First-principles data

Formula, Symmetry, System, Functional, Remark, Result
Al site occupied by Mg in a stack of amorphous Al2O3 between two Mo(110) contacts with an extra 6.2 O per nm², -, "2.5 Å from the electrode's outer plane at interface 1, at a site bonded to 5 O, 8.9×10¹³ per cm²", DFT-HSE06, one site in one model; only its sign was checked against measurements, shift in electron barrier height (positive if the EWF increases) 0.34 eV
polar orthorhombic ZrO2, -, "W_Zr, with the pure elements as reservoirs", r2SCAN with HSE06 band edges, not checked against measurements, ΔHf (EF = E_VBM + Eg/2) 4.85 eV; q minimizing the formation energy E_f(q) at EF = Eg/2 above the VBM 2 e
monoclinic HfO2, "P21/c, no. 14", "N_i–N_i, charge +1, spin 1/2, about C1 symmetry, nucleus: O with 1 N at 1.38 Å and 3 Hf at 2.12 to 2.52 Å, 1.38 Å from the atom with the most spin", DD-PBE0 on HSE06 geometries, this charge is never the stable one, isotropic part of the ¹⁷O hyperfine tensor -10.4 MHz; ¹⁷O anisotropic hfi parameter (A∥ − a)/2 -21.7 MHz; ¹⁷O NQCC -12.5 MHz; net unpaired spin inside the atomic Voronoi polyhedron 0.110 electrons
ZnO, -, "As_Zn, charge +2, spin 1/2, about C3v symmetry, nucleus: Zn with 4 O at 1.94 to 2.16 Å, 3.35 Å from the atom with the most spin, mean of 3 alike", DFT-HSE06, this charge is never the stable one; the isotropic part lacks core polarization, smallest-magnitude principal value of the ⁶⁷Zn hyperfine tensor 1.78 MHz; ⁶⁷Zn HFC tensor eigenvalue of intermediate magnitude 1.97 MHz; largest-magnitude principal value of the ⁶⁷Zn hyperfine tensor 2.61 MHz